{"formula": "lithium magnesium titanium oxide Li2MgTi2O6", "sg": "C2/m", "xc": "r2SCAN", "density [g/cm³]": 3.51, "cohesive energy [eV/atom]": 5.86}
{"formula": "cesium gadolinium telluride Cs9GdTe6", "sg": "I-4", "xc": "PBE", "largest atomic moment [μB]": 6.96, "magnetisation [T]": 0.09, "lead of parallel spins over the best other order [meV per magnetic atom]": 0.0}
{"formula": "potassium iron sulfide KFeS2", "sg": "C2", "xc": "r2SCAN", "net magnetic moment [μB per atom]": 0.00}
{"formula": "PaO2Cl", "sg": "Cmcm", "xc": "DD-r2SCANH with spin-orbit coupling", "computed band gap [eV]": 4.77}